DFT results

Compound & System & Theory & Remark & N 1s binding energy (referenced to the vacuum level of the adsorbate-free surface, calibrated to one measured line) [eV] \\
\hline
clean (-111) face of HfO2 in the monoclinic phase & N atom (bonded to 3 F, and to Hf of the surface) of intact adsorbed NF3, coverage 0.76 × 10¹⁴ cm⁻² & PBEsol ΔSCF on r²SCAN+rVV10 geometries & its lab check passed, but had no case like this; at best metastable, as a reacted form is lower; less sure, as electrons probably drifted into a level that the hole pulls down & 412.50 \\